Calculations on LiTl2SbS4 in I-4 with r2SCAN + spin-orbit coupling yield a hole-band spin splitting of 0.00 meV and an energy separation of the spin-split conduction bands of 58 meV.

With r2SCAN+rVV10, we obtain for K2ZnSn2Se6 in P4/ncc an electron DOS effective mass of 0.63 m_e, an effective density of states in the conduction band at 300 K of 1.3e+19 per cm³, an energy of the next conduction band above the lowest one of 0.00 eV, a hole effective mass mp* of 1.2 m_e, a valence-band density-of-states effective mass of 3.5 m_e and a NV (300 K) of 1.6e+20 per cm³.

Calculations on Ni5MnO4(BO3)2 in Pmc2_1 with r2SCAN+U yield a mean Bader charge on nickel atoms of 1.37 e, a mean Bader charge on manganese atoms of 1.88 e, a mean Bader charge on boron atoms of 2.41 e and a mean Bader charge on oxygen atoms of -1.36 e.

Calculations on zinc hydrazinecarboxylate in Pc with r2SCAN+rVV10 yield an energy above the ground-state hull of 122 meV/atom, a cohesive energy Ec of 4.32 eV/atom and a crystal density of 2.58 g cm⁻³.

Calculations on Ba2Pd5As4 (barium palladium arsenide) in Fmmm with r²SCAN yield a L* of 70, a redness (a*) of 2, a b* of 4 and a C* (CIELAB color) of 4.

Calculations on Ti4NbPt5 in P4/mmm with r²SCAN yield a Ti 3d orbital occupancy per atom of 2.9, an EF-referenced center of mass of the occupied Ti 3d partial DOS of -2.16 eV, a Nb 4d orbital occupancy per atom of 4.2, an EF-referenced center of mass of the occupied Nb 4d partial DOS of -2.56 eV, a Pt 5d orbital occupancy per atom of 8.9 and an EF-referenced center of mass of the occupied Pt 5d partial DOS of -4.20 eV.

Calculations on CeBiSe2F2 in R-3m with r²SCAN yield an electron mass m* in the basal (ab) plane of 0.49 m_e and an electron effective mass along [001] of 5.6 m_e.

Calculations on lead zirconium oxide in Amm2 with r²SCAN yield an a-axis hole effective mass of 0.40 m_e, a hole effective mass along c of 0.96 m_e and a hole effective mass along b of 1.0 m_e.